Simulation summary

We ran ωB97X-D3(BJ) on the gas-phase insertion VOCl3 + SiCl2 → VO(SiCl3)Cl2 (remark: a species has a lower, rearranged form) and found that its Hirshfeld charge on the V in the product is 0.37 e and its Hirshfeld charge on the Si in the product is 0.26 e.